Calculated properties

Within PBEsol on HSE06 geometries, a Si dangling bond (backed by two O and one Si) (charge +1; at the interface; nearest its centre are Si at 0.0 Å, O at 1.6 Å and O at 1.6 Å) in a stack of SiO2 on Si(001) (model 2) (remark: atoms' shifts narrowly missed their lab check; one small model of the interface; the defect has rebonded away from its first site) is found to have a defect-induced initial-state Si 2p core-level shift for one atom 0.0 Å from the defect center of 0.90 eV, an initial-state ΔBE(O 1s) due to the defect (single atom, lower ΔBE of 2 site types 1.6 Å from defect center) of 0.35 eV, a change in O 1s binding energy on introducing the defect (initial-state model, single atom, higher in value of 2 kinds of site 1.6 Å from the defect centre) of 0.44 eV, a defect-induced initial-state O 1s core-level shift for one atom 1.7 Å from the defect center of 0.35 eV, a defect-induced initial-state Si 2p core-level shift for one atom 2.4 Å from the defect center of 0.26 eV and an initial-state ΔBE(Si 2p) due to the defect (single atom, lower ΔBE of 2 site types 3.1 Å from defect center) of 0.17 eV.